formula & symmetry & system & theory & remark & result \\
\hline
L10 AuCu & - & - & DFT-PBEsol & without LO-TO splitting & top optical phonon 204 cm-1 \\
Cd4MgBeSe5Te & No. 8 & - & DFT-r2SCAN & - & volume 27.3 Å³/atom \\
AlSiS & No. 166 & - & PET-OMAD-S+D3(BJ) (machine-learned potential) & - & mean lattice thermal conductivity at 300 K 19.98 W/(m K); lattice thermal conductivity across the c axis at 300 K 28.04 W/(m K); lattice thermal conductivity along the c axis at 300 K 3.848 W/(m K); mean lattice thermal conductivity at 300 K with a single isotope of each element 20.27 W/(m K) \\
GeBi2SeTe3 & R3m & +3.6% biaxial strain in the (11-20) plane & BEEF-vdW & doubtful: the gap is so narrow that the bands may be crossed or inverted & calculated smallest direct gap 0.258 eV \\
Na2In2Se3Te & No. 5 & - & DFT-r2SCAN & - & mean distance from the Na site to its 4 nearest neighbours 2.948 Å \\
Pb4CdSe2Te3 & No. 160 & - & MACE-MPA-0 (machine-learned potential) & - & shear modulus (Hill average) 13.75 GPa; Young's modulus (Hill average) 37.08 GPa; elastic constant C11 56.10 GPa; elastic constant C12 36.03 GPa; elastic constant C13 30.99 GPa; elastic constant C33 59.06 GPa \\
PbSn4Te5 & No. 166 & - & MACE-MPA-0 (machine-learned potential) & - & bulk modulus 38 GPa \\
Ba2LaO3F & P4/nmm & - & DFT-HSE06 & - & mean electron mass 0.58 m_e \\